crystal, system, functional, result
reaction of Co(tmeda)Cl₂ with OH in the gas phase to form Co(CH₃N(CH₂)CH₂CH₂N(CH₃)CH₃)Cl₂ + H₂O, tmeda: tetramethylethylenediamine, ωB97X-D3(BJ), d(O–H) of the new bond in the second product 0.96 angstrom; Mayer bond index for the O-H bond formed in the second product 1.00; Hirshfeld atomic charge of O in the second reaction product -0.33 e
reactant complex of the gas-phase oxidative addition Ru(CH3)Cp(CO) + H2O → RuH(CH3)Cp(OH)(CO), singlet, ωB97X-D3(BJ), O-H bond length (bond that breaks during the reaction) 0.97 angstrom; Mayer bond order (MBO) of the O–H bond cleaved during the reaction 0.95; Ru–O distance (bond formed in the reaction) 2.21 angstrom; ruthenium-oxygen bond order from Mayer analysis for the bond that the reaction forms 0.34; Ru–H distance (bond formed in the reaction) 2.59 angstrom; ruthenium-hydrogen bond order from Mayer analysis for the bond that the reaction forms 0.03
"TS(Mo(C₆H₆)(CO)₂ + H₂O → MoH(C₆H₆)(OH)(CO)₂, gas-phase oxidative addition)", singlet path, ωB97X-D3(BJ), r(O–H) for the bond being broken 1.52 angstrom; bond order (Mayer) of the O–H bond undergoing cleavage 0.26; forming Mo–O bond length 2.16 angstrom; MBO(Mo···O) for the bond being formed 0.62; forming Mo–H bond length 1.71 angstrom; MBO(Mo···H) for the bond being formed 0.46